Task: estimate the r²SCAN result for the (1 1 $\bar{2}$) La$_{2}$Si$_{3}$O$_{9}$ surface (space group C2/m) (outermost layer O, subsurface O and 2 O, from the bulk band edges).
Answer: E$_{vac}$ − E$_{VBM}$ 7.23 eV

Q: What does HSE06 give for the (1 1 0) Ba$_{8}$In$_{8}$O$_{19}$ surface (space group Cm) (outermost layer Ba, subsurface O and InO, from the bulk band edges)?
A: The E$_{vac}$ − E$_{VBM}$ is 3.93 eV.

Task: estimate the HSE06 result for the (11-20) surface of SrGe7P12 (space group R-3) (ending in half a plane of SrGe over P, from the bulk band edges).
Answer: E$_{vac}$ − E$_{VBM}$ 4.99 eV

Task: estimate the HSE06 result for the (100) surface of Ba4GeSiS8 (space group Pmc21) (ending in S over Ba2GeS2, from the bulk band edges).
Answer: E$_{vac}$ − E$_{VBM}$ 6.31 eV

Q: What does r²SCAN+rVV10 give for the (0 1 0) Ba$_{2}$GdCl$_{7}$ surface (space group P2$_{1}$/c) (outermost layer Ba, subsurface Cl and Cl, from the bulk band edges)?
A: The E$_{vac}$ − E$_{VBM}$ is 6.56 eV.

Task: estimate the r²SCAN+rVV10 result for the (10$\bar{1}$1) Te surface (space group R$\bar{3}$) (outermost layer Te, subsurface Te, Te, Te and Te, from the bulk band edges).
Answer: E$_{vac}$ − E$_{VBM}$ 4.89 eV
When Te (P3121) is measured, the ionisation energy is 4.9 eV (sum of gap and electron affinity).

Task: estimate the r²SCAN+rVV10 result for the (0 1 0) C$_{6}$H$_{6}$CuN$_{5}$ surface (space group Pmmn) (outermost layer 2 H (out of NH$_{2}$), subsurface C, H, C, N (out of NH$_{2}$), CuC$_{2}$N$_{3}$, NH$_{2}$, C, C, H, H, C, C and NH$_{2}$, from the bulk band edges).
Answer: E$_{vac}$ − E$_{VBM}$ 3.39 eV

Task: estimate the HSE06 result for the (110) surface of Ca4P2Te (space group I-42d) (ending in half a plane of Ca over P, Ca, Te, Ca, P, 2 Ca and P, from the bulk band edges).
Answer: E$_{vac}$ − E$_{VBM}$ 3.37 eV

Q: What does HSE06 give for the (0 1 0) Ba$_{3}$SiO surface (space group Pnma) (outermost layer half a layer of Ba, subsurface BaSi, from the bulk band edges)?
A: The E$_{vac}$ − E$_{VBM}$ is 2.16 eV.

Q: What does HSE06 give for the (1 1 0) high-pressure cubic PdF$_{2}$ surface (outermost layer half a layer of Pd$_{2}$F$_{2}$, subsurface F, from the bulk band edges)?
A: The E$_{vac}$ − E$_{VBM}$ is 8.60 eV.

Task: estimate the HSE06 result for the (10-1) surface of Sr2VO(AsO4)2 (space group Cc) (ending in O over O and O, from the bulk band edges).
Answer: E$_{vac}$ − E$_{VBM}$ 6.96 eV

Task: estimate the HSE06 result for the (1 1 $\bar{1}$) Ag$_{2}$P$_{2}$O$_{7}$ surface (space group C2/m) (outermost layer O, subsurface O, from the bulk band edges).
Answer: E$_{vac}$ − E$_{VBM}$ 8.52 eV